HSE06@PBE run on ordered Hf₀.₅Zr₀.₅O₂ (space group Pc), +2.4% strain applied along the [010] axis finished: theoretical minimum vertical band gap = 6.230 eV
MACE-MPA-0 (machine-learned potential) run on ordered Hf₀.₅Ti₀.₅NbSi₂ (space group R3m) finished: lowest zone-center optical phonon frequency (negative if imaginary) = 89.90 1/cm
GGA-PBE run on Mg3Zn2CdS3Se3 (space group P31m), +1.2% uniaxial strain along [0001] finished: harmonic average of the effective mass of holes over crystal directions = 0.345 m0
HSEsol run on ordered Sc₀.₂₅Ga₀.₅Al₀.₂₅N (space group Pm) finished: theoretical minimum vertical band gap = 3.765 eV